First-principles data

r²SCAN+rVV10 predicts that Ti-doped polar orthorhombic Hf0.5Zr0.5O2 (Pca2₁) with Ti on 12.5% of cation sites (mechanically free, single Hf14Zr14Ti4O64 SQS, monodomain, long axis as 1, polarization as 3, sign of P taken from the fluorite reference) (remark: not checked against measurements; uncertain, as one strain is very soft) has a 31 component of the piezoelectric strain tensor d of -10.4 pm/V, a 32 component of the piezoelectric strain tensor d of -2.9 pm/V, a 15 component of the piezoelectric strain tensor d of -7.0 pm/V and a 24 component of the piezoelectric strain tensor d of 7.7 pm/V.